Calculated properties

HISS gives tantalum diboride (100) (#141) (9.5 Å slab) a calculated energy band gap of 0.00 eV. Experiment gives bulk TaB2 (P6/mmm) a band gap of 0 eV (metallic, no gap).
DFT-r2SCAN predicts that the neutral V_Sn defect (site 1 of 2) in MoPd12Sn3 (#123) (32-site supercell) has a density of states within about 0.4 eV of the Fermi energy of 0.521 states/eV per atom, a spin polarisation near the Fermi level of 18.50 %, a net spin magnetic moment per cell of 2.081 Bohr magnetons and a max. atomic spin moment ms of 0.952 Bohr magnetons.
DFT-PBEsol gives the (0001) surface of BeO (P63/m) (6.9 Å film) an electron affinity of 1.61 eV. In experiments on BeO (P63mc), the electron affinity is 1.5 eV.
r²SCAN+rVV10 predicts that Hf2Ni3CuAl2 (11-20) (#156) (6.1 Å slab) has a calculated energy band gap of 0.00 eV.
DFT-PBEsol predicts that ordered Zr0.5Ti0.5Mn2 (10-10) (#164) (4.1 Å slab) (remark: doubtful) has a net magnetic moment μ of 0.89 μB per atom.
DFT-HSE06 gives TiSn2PtSe8 (#1) a density of states within about 0.4 eV of the Fermi energy of 0.182 states/eV per atom.
vdW-DF-cx predicts that MnNiS4 (C2/m) has a net magnetic moment μ of 0.40 μB per atom.
DFT-PBEsol gives ordered Ga0.5Al0.5As (#164) a density of states within about 0.2 eV of the Fermi energy of 0.366 states/eV per atom and a Fermi velocity averaged over the Fermi surface of 7.179 10⁵ m/s.